According to HSE06, Ge_C–Mg_C in diamond (C) (net spin moment: 1 μB for charge +1, 0 μB for charge 0) (remark: it has rearranged away from the named sites) has a mass-weighted displacement ΔQ between charge states +1 and 0 of 0.65 amu^½ Å and a largest atomic displacement between the +1 and 0 charge states of 0.10 Å. According to LAK ΔSCF on r²SCAN geometries, an O atom (bonded to 2 Hf at 2.09 to 2.10 Å and 2 Zr at 2.16 to 2.49 Å; 2.4 Å from the defect's centre; 3.5 Å into the orthorhombic Hf0.5Zr0.5O2 from the electrode's outer plane that the polarization points towards) at an O vacancy (4.1 Å into the orthorhombic Hf0.5Zr0.5O2 from the electrode's outer plane that the polarization points towards) in a stack of W(001)/o-Hf₀.₅Zr₀.₅O₂/W(001) capacitor (remark: atoms' shifts narrowly missed their lab check; one small model of the interface) has an O 1s BE shift vs. the same atom without the defect of 0.05 eV. At the rev-vdW-DF2 level, an ordered monolayer of the alcohol C18H38O (R-OH → RO* + ½ H2, R = octadecyl) on bare Cu(100) (3.94 molecules per nm², 1 per cell) (remark: this kind of calculation missed its lab check; such changes were mostly too negative) shows a coating-induced work function change of -0.68 eV. According to HSE06, Ce_Al in ordered In₀.₁₂₅Al₀.₈₇₅N (space group Cm, #8) (ordered alloy, Wyckoff position 2a, coordinated by 4 N at an average distance of 1.91 Å) (remark: not checked against measurements) has a max. stable charge state q of 1 e and a lower end of the stable charge-state range of 0.00 e. At the RPBE//rev-vdW-DF2 level, the reaction Al(CH3CH(CH2)CH3)3* + RuCl4* → Al(CH3CH(CH2)CH3)3Cl* + RuCl3* on Al-terminated RuAl(100) (remark: this method puts whole depositions too far uphill; a bond is so stretched that an adsorbate may be little more than its pieces) shows a reaction energy with each species adsorbed separately of -0.65 eV. At the r2SCAN level, Mn_Al in luzonite Ga₀.₇₅Al₀.₂₅As (ordered alloy) shows a minimum Mn–As interatomic distance in charge state 0 of 2.46 Å, a Mn displacement from the ideal lattice site, charge state 0 of 0.01 Å, a minimum Mn–As interatomic distance in charge state -1 of 2.49 Å and a Mn displacement from the ideal lattice site, charge state -1 of 0.00 Å. At the harmonic transition-state theory on rev-vdW-DF2 level, the reaction H2O2* → 2 OH* on Ir(111) precovered with 2.5 Me-amd per nm² (1.61 nm² cell, Me-amd: N,N'-dimethylacetamidinate) (remark: this method missed its lab check on clean surfaces' barriers) shows a log10(k_1/s⁻¹), forward step, T = 200 °C of 10.7, a log10(k_1/s⁻¹), forward step, T = 300 °C of 10.9, a log10(k_1/s⁻¹), forward step, T = 400 °C of 11.1 and a common logarithm of the rate constant of the back reaction in s⁻¹ per site, at 300 °C and unit coverages of -8.1. According to BEEF-vdW on rescaled rev-vdW-DF2 geometries, outward diffusion of O at the Ni/Si-terminated NiSi(010) surface (axes b < a < c, the most weakly bound atom of an adsorbed layer of 5.2 O atoms/nm² (3 per cell), with the others left on the surface, from its most stable site up to 2.15 Å deep to that on the surface) (remark: not checked against measurements; a whole plane shifted sideways, so it may depend on the slab's size; metastable, as a structure with a displaced host atom lies lower; a lower route may have been missed) has a ZPE-uncorrected overall barrier of 0.32 eV. According to HSE06, Ge on Ga's site with added H near the interface of Al2O3 on GaN(0001) (at a depth of 3.5 Å in GaN, measured from interface 1 between its Ga face (0001) and Al₂O₃) (remark: one site in one model; not checked against measurements) has an energy gained by moving H from an interstitial site 5.1 Å into GaN to the bound site, E_F at the conduction-band edge of GaN of 0.76 eV. According to r²SCAN+rVV10, a 3-atom Co cluster on bare Si(100), with buckled dimers (p(2×2)) (remark: this method missed its lab check; reactions weren't searched for, so a lower one may exist) has an energy of the surface-bond-breaking configuration relative to the lowest-energy intact configuration of -1.57 eV. According to PBEsol, the band of the Al-O stretch of OH bonded to two Al (one mode per cell) at the reacting site after the step O-H* + SiMe2(NMe2)2 → O-SiMe2(NMe2)* + HNMe2 on hydroxylated α-Al₂O₃(0001) surface with 15.3 bridging OH groups per nm² (lateral cell size 1.4 nm²) (remark: such values missed their lab check in r2SCAN+rVV10; the product may have lower forms; less sure, as it couples to atoms that were held) has a harmonic frequency of 640 cm^-1. According to r²SCAN+rVV10, the 16-formula-unit anatase TiO₂ cell containing 1 substitutional Lu_Ti and 1 interstitial H_i (lowest-energy configuration found, zero stress, space group Pm, axes of the ideal anatase cell with a ≤ b) (remark: not checked against measurements; includes local shifts around the defects) has an average polar shift of Ti in the a direction of 0.008 Å, an average Ti polar off-centering along b of 0.000 Å, a polar displacement parallel to c averaged over titanium sites of 0.004 Å and an ionic polarization P_ion (nominal charges) of 0.4 μC cm⁻². At the DD-PBE0 on HSE06 geometries level, As_N–Sc_Ga in wurtzite GaN (space group P6₃mc, #186) (charge +2, spin 1, about Cs symmetry, nucleus: As with 3 Ga at 2.39 to 2.41 Å and 1 Sc at 2.52 Å, part of the defect and with the most spin) (remark: the isotropic part lacks core polarization) shows an A_iso(⁷⁵As) of -49.6 MHz and a b(⁷⁵As) (anisotropic hf term, A∥ = a + 2b) of -82.1 MHz. At the PBEsol ΔSCF on r²SCAN+rVV10 geometries level, a surface Hf atom (bonded to 6 O, and to O of the adsorbate; 2.0 Å below the adsorbate-free surface's top heavy atom) beside intact adsorbed acetylacetone (enol) on hydroxyl-covered m-HfO₂(1̄11) with terminal OH at 2.3/nm², bridging OH at 2.3/nm² and H₂O at 2.3/nm² (adsorption density 0.76 nm⁻²) (remark: its lab check passed, but had no case like this; its calibration, in a metal, may not carry over; at best metastable, as a reacted form is lower; less sure for a transition metal in a compound) shows a Hf 4f7/2 core ionization energy (relative to the vacuum level of the surface with no adsorbate, calibrated using one experimental peak) of 20.76 eV. According to one-shot HSE06 on r²SCAN+rVV10 orbitals and geometries, a free-standing (101) film of 6 cation layers cut from rutile (P42/mnm) GeO2 (2×1 cell, with 1 × (3 O replaced by 2 N) on each face per 46 Å² cell) (remark: not checked against measurements; the k-mesh can miss a band edge) has a two-surface average ionization energy (IE) of 8.40 eV, an average electron affinity (EA) of the top and bottom surfaces of 5.21 eV and a calculated band gap (counting any surface states) of 3.2 eV. At the LAK on r²SCAN geometries level, a Zn atom (bonded to 4 O at 1.93 to 2.06 Å) in amorphous Ga-Zn oxide (Ga:Zn = 1:5) (defect-free, quenched sample 5) (remark: such values missed their lab check; a learned potential made the glass) shows a ⁶⁷Zn quadrupole coupling C_Q (eQV_zz/h) of 14.0 MHz. According to r2SCAN, an In atom (bonded to 5 O; 3.86 Å from the defect) at an O vacancy (charge +2; the missing O was bonded to 2 In and 1 Ga; nearest metals In at 1.4 Å, In at 2.5 Å, Zn at 2.9 Å, Ga at 3.0 Å and Zn at 3.3 Å) in In-Ga-Zn oxide (amorphous, 5:1:3 metal atomic ratio) (remark: such values missed their lab check, which had only other elements; a learned potential made the glass; includes a lasting rearrangement of the glass) has a C_Q(¹¹⁵In) of 250 MHz and an asymmetry η_Q of the quadrupole coupling tensor of 0.74. According to r²SCAN+rVV10//rev-vdW-DF2, the reaction cyclo[C(CH2)CCHCHCH]* → cyclo[C(CH)CCHCHCH]* + H* on Si-terminated PtSi(011) (axes b < a < c) precovered with 15.8 Si per nm² (simulation cell of 1.58 nm² in the surface plane) (remark: the same calculation in rev-vdW-DF2 missed its lab check on clean surfaces' barriers; the surface itself rearranges; the layer rearranges into a higher form than its reference, and a lower one may exist; the search may have missed a lower arrangement of the layer) has an activation energy from the adsorbed reactant of 1.47 eV and a TS energy shift, covered minus clean surface, gas-referenced of -0.05 eV. At the rev-vdW-DF2 level, the reaction H2O* → OH* + H* on Ru(0001) precovered with 6.9 CH3 per nm² (1.02 nm² cell) (remark: this method missed its lab check on clean surfaces' barriers) shows an activation energy from the adsorbed reactant of 0.56 eV, an E_a,rev (from separately adsorbed products) of 0.76 eV and a TS energy shift, covered minus clean surface, gas-referenced of 0.00 eV. At the r²SCAN on HSE06 geometries level, Bi_Ga in monoclinic Ga₂O₃ (charge +1, spin 1/2, on the Ga site with 6 O at a mean 2.00 Å, about Cs symmetry, nucleus: Ga with 4 O at 1.81 to 1.85 Å, 3.44 Å from the atom with the most spin, mean of 2 alike) (remark: the isotropic part lacks core polarization; in a test radical the isotropic part was over 25% off the all-electron value) shows a gallium-69 contact hyperfine constant of 20.6 MHz and a dipolar hyperfine coupling T(⁶⁹Ga) (A∥ = A_iso + 2T) of 2.04 MHz. At the HSE06 level, N substituting for O near the a-Al₂O₃/a-InGaZnO₄ interface (d = 0.4 Å from interface 2 into a-Al₂O₃, first shell 2 Al / 2 In) (remark: one site in one model; a metastable level; includes a wider rearrangement of the stack; this method missed its lab check; includes rebonding) shows a vertical transition level relative to the a-InGaZnO₄ valence band maximum, q = +1 → +2 of 0.23 eV, a Franck-Condon shift in the final state of the +1 → +2 charge transition of 1.90 eV and a mass-weighted displacement ΔQ between charge states +2 and +1 of 19.6 amu^½ Å. At the r²SCAN+rVV10 level, one CH4 molecule in TiSi₂O₆ with an amorphous structure (at one cell's bottleneck, in a ring of 1 Ti, 5 Si and 6 O atoms, centred 1.81 Å from the nearest atom of the undisturbed glass, closest contact H to O 2.07 Å, at the transition state) (remark: a learned potential made the glass) shows a harmonic vibrational frequency of the guest's 13th highest mode with the glass atoms frozen of 360 cm^-1 and a harmonic vibrational frequency of the guest's 14th highest mode with the glass atoms frozen of 350 cm^-1. According to optB86b-vdW on r²SCAN geometries, Cd migration by the vacancy mechanism in W2C (space group P-31m) (on W's site, paired with a vacancy of W) (remark: the same calculation in r2SCAN missed its lab check) has an activation energy of diffusion at a fixed vacancy concentration of 2.87 eV. According to optB86b-vdW on r²SCAN geometries, V migration by the interstitial mechanism in MoSi2 (space group I4/mmm) (remark: not checked against measurements) has an in-plane migration barrier, (001) plane of 0.75 eV and a migration energy for three-dimensional diffusion of 1.94 eV. According to RPBE, a near-interface Si dangling bond backed by three C, Al₂O₃ on 4H-SiC(0001) (0.8 Å into the 4H-SiC from interface 1, the Si face, (0001), of 4H-SiC against Al2O3, total charge 0, reaction: Si• + NH3 → Si-NH2 + H) (remark: one path at one site in one model; an end point may not be fully relaxed; the path dips below its start; not checked against measurements) has an initial-state energy, E_IS, with the lone neutral dangling bond and NH₃ in the gas phase as the energy zero of 1.25 eV. At the RPBE-D3//r²SCAN+rVV10 level, pyridine adsorbed on hydroxylated tetragonal SrTiO3(001), SrO-ended, with 3.3 OH that bridge two Sr and 3.3 lattice OH per nm² (0.83 intact molecules per nm²) (remark: not checked against measurements; the real surface's reconstruction is left out; the surface is metastable, as it has a lower form) shows a ΔE_ads (negative means binding) of -0.71 eV. According to r²SCAN on r²SCAN+rVV10 geometries, the reaction Si-C + H2 → Si-H + H-C of one molecule with one Si-C bond in hydrogenated amorphous SiCN with 21 atomic percent hydrogen (simulated as Si₄₆N₃₂C₂₆H₂₈) (one site selected for low TS energy, d(Si–C) = 2.03 Å, attacked Si with 2 N and 2 C neighbors, leaving C with 4 Si, ∠Si–C–Si = 112°, 121°, 131° from the attacked bond) (remark: barely checked against measurements; the glass is a bond-switching model; other bonds change too; this glass's gap and easiest reactions may be those of defects; probably about 0.2 eV too low, to judge by coupled cluster on molecules) has a transition state energy E_TS (referenced to the free gas and pristine glass) of 1.47 eV and an activation barrier ΔE‡ referenced to the molecule's most stable precursor state at the bond of 1.30 eV. At the HISS level, N on O's site near the interface of amorphous Al2O3 on amorphous In3GaZn2O8 (0.1 Å into the amorphous In3GaZn2O8 from interface 1, at a site bonded to 1 Al + 1 Ga + 1 In) (remark: one site in one model; the glass itself may hold the carrier; includes a wider rearrangement of the stack; not converged with the cell's size; an unsure charge correction; its depth differs with its charge; the same calculation in HSE06 missed its lab check) shows a defect level (+4/+3) above E_V of a-In₃GaZn₂O₈ of 2.38 eV. According to LDA, a WS₂ stack of 6 layers with layer stacking AbA BcB CaC AbA CaC BcB, sites lettered from the bottom (registry given bottom first, anions in caps) (remark: not checked against measurements) has a van der Waals gap between the facing atomic planes of layers 1 and 2 from the bottom of 2.934 Å, a van der Waals gap between the facing atomic planes of layers 2 and 3 from the bottom of 2.940 Å, a van der Waals gap between the facing atomic planes of layers 3 and 4 from the bottom of 2.942 Å, a van der Waals gap between the facing atomic planes of layers 4 and 5 from the bottom of 2.941 Å and a van der Waals gap between the facing atomic planes of layers 5 and 6 from the bottom of 2.934 Å. At the r²SCAN+rVV10 level, a short-circuited Pt(111)/wurtzite Al₀.₆₇Sc₀.₃₃N(0001)/Pt(111) capacitor (8 cation planes thick, ordered alloy with zigzag chains of the rarer cation, fcc Pt strained to fit the film, abrupt single-domain model, with Ga in place of all the outermost cations at its top interface, polarized away from the top interface, at the interface that the polarization points away from) (remark: not checked against measurements) shows a distance between the film's outermost cation plane and the first electrode plane of 2.60 Å, a buckling of the first electrode layer of 0.34 Å, an electrode Bader charge (half nearest the interface) of 1.16 e/nm², an average net charge on the film's outermost nitrogen atoms from Bader analysis of -1.38 e and a largest outward offset of the film's N from its terminal cation layer of 0.54 Å. According to HSE06, Al migration by the interstitial mechanism in cubic Sc2O3 (space group Ia-3) (path: the lowest for long-range travel, charge +3) (remark: a rival form or path lies close; not checked against measurements) has an activation volume for migration (positive when the barrier increases with pressure) of -2.4 Å³, a strain derivative of the migration barrier for biaxial strain in the (001) plane (tensile positive), minimum over orientations of -17 meV/%, a strain derivative of the migration barrier for biaxial strain in the (001) plane (tensile positive), maximum over orientations of 57 meV/%, a minimum strain derivative of the migration barrier over orientations, uniaxial stress along [110] (tensile strain positive) of -53 meV/% and a max. dE_m/dε over orientations (uniaxial stress ∥ [110], tensile ε > 0) of 89 meV/%. At the PBEsol on r²SCAN geometries level, La on Mo's site (1.6 Å into the amorphous SiO2 from the electrode's outer plane; nearest its centre are La at 0.0 Å, O at 2.2 Å and O at 2.5 Å) in a stack of amorphous SiO₂ layer between (110)-oriented molybdenum electrodes with an additional 1.8 oxygen atoms per square nanometre (remark: atoms' shifts narrowly missed their lab check; one small model of the interface; the stack has a lower, rebuilt form; includes a wider rearrangement of the stack; atoms move off their sites) shows a defect-induced initial-state O 1s core-level shift for one atom 3.5 Å from the defect center of 0.47 eV, a defect-induced Mo 3d XPS binding energy shift in the initial-state approximation, averaged over 2 atoms located 3.6 Å from the center of the defect of -0.04 eV and a defect-induced initial-state O 1s core-level shift for one atom 3.6 Å from the defect center of 0.11 eV.